Computed values

Within WC, trigonal In2AgAu (space group P3m1) is found to have a DOS within ~0.2 eV of EF of 0.409 states/eV per atom.
Within PBEsol, PtCo2Cu2Al5 (space group C2/m) is found to have a DOS within ~0.2 eV of EF of 0.381 states/eV per atom.
Within MS0, monoclinic Hf2MgN (space group C2/m) is found to have a DOS within ~0.2 eV of EF of 0.548 states/eV per atom and a ⟨vF⟩ of 3.915 10⁵ m/s.
rhombohedral NiCoTi2Si2 (space group R3m) was studied in HISS, where its DOS within ~0.2 eV of EF equals 0.499 states/eV per atom.
orthorhombic RuCr3Mo2Mn2 (space group Pmmm) (at 9 GPa) was studied in WC (remark: doubtful), where its DOS within ~0.2 eV of EF equals 1.004 states/eV per atom, its DOS spin polarization near EF equals 37.22 % and its largest local spin magnetic moment μ_spin equals 2.662 μ_B.
Within PBEsol, ZrNi3Ge4 (space group Pm) is found to have a DOS within ~0.2 eV of EF of 0.484 states/eV per atom.
orthorhombic Sc2Sb2Se3Te3 (space group Imm2) was studied in r²SCAN (remark: doubtful), where its DOS within ~0.2 eV of EF equals 0.463 states/eV per atom.
Within MS-PBEl, Zr6IrSb2 (space group P-62m) (+2.4% biaxial strain in the (0001) plane, other dimensions held) is found to have a DOS within ~0.2 eV of EF of 0.696 states/eV per atom.
Pt5SnSb (space group P4/mmm) (at 6 GPa) was studied in PBEsol, where its DOS within ~0.2 eV of EF equals 0.416 states/eV per atom.
Within rev-vdW-DF2, hexagonal HfGa2ZnO6 (space group P-6m2) is found to have a DOS within ~0.2 eV of EF of 0.111 states/eV per atom.
monoclinic Sn2Ni3Cu2 (space group Cm) (+1.5% shear strain between [100] and [010]) was studied in PBEsol, where its DOS within ~0.2 eV of EF equals 0.637 states/eV per atom, its E_strained − E_unstrained equals 0.247 meV atom⁻¹ and its shearing stress equals 0.365 GPa.
HfGa2 (space group Cmcm) was studied in v2-sregTM (remark: doubtful), where its DOS within ~0.2 eV of EF equals 0.506 states/eV per atom.
Within AM05, rhombohedral FePdO2 (space group R-3m) (on the lattice of PdCoO2) is found to have a DOS within ~0.2 eV of EF of 1.000 states/eV per atom, a ⟨vF⟩ of 1.570 10⁵ m/s, a DOS spin polarization near EF of -74.21 % and a largest local spin magnetic moment μ_spin of 1.103 μ_B.
Within OFR2, δ-WN (space group P-6m2) (+6.75% shear strain between [0001] and [1-100]) is found to have a DOS within ~0.2 eV of EF of 0.541 states/eV per atom, a ⟨vF⟩ of 6.408 10⁵ m/s, an E_strained − E_unstrained of 16.13 meV atom⁻¹ and a shearing stress of 7.218 GPa.
tetragonal CoTi4Zr (space group P4/mmm) was studied in PBEsol, where its DOS within ~0.2 eV of EF equals 1.064 states/eV per atom, its largest local spin magnetic moment μ_spin equals 0.000 μ_B and its DOS spin polarization near EF equals -0.57 %.
rhombohedral AlIr3B (space group R-3m) was studied in BEEF-vdW, where its DOS within ~0.2 eV of EF equals 0.601 states/eV per atom.
Within TPSS, TaNbIr6 (space group P-6m2) is found to have a DOS within ~0.2 eV of EF of 0.346 states/eV per atom.
In2GaPBi2 (space group I-4m2) (+2.4% shear strain between [001] and [110]) was studied in SCAN, where its DOS within ~0.2 eV of EF equals 0.078 states/eV per atom.
monoclinic GaCo4Y4 (space group C2/m) was studied in MS-PBEl, where its DOS within ~0.2 eV of EF equals 0.897 states/eV per atom.
Within PBEsol+SOC, tetragonal CuMo2Nb3 (space group P4/mmm) is found to have a DOS within ~0.2 eV of EF of 0.876 states/eV per atom.
MgLuNi4 (space group F-43m) was studied in PBEsol, where its DOS within ~0.2 eV of EF equals 0.851 states/eV per atom.
Within vdW-DF3-opt2, 1T-TaTe2 (space group P-3m1) is found to have a DOS within ~0.2 eV of EF of 0.615 states/eV per atom and a ⟨vF⟩ of 4.997 10⁵ m/s.
Within r2SCAN+rVV10, rhombohedral ZnCu2RuSc4 (space group R-3m) is found to have a DOS within ~0.2 eV of EF of 0.628 states/eV per atom.
2H-NbS2 (-1% uniaxial strain along [11-20]) was studied in rMGGAC, where its DOS within ~0.2 eV of EF equals 0.879 states/eV per atom.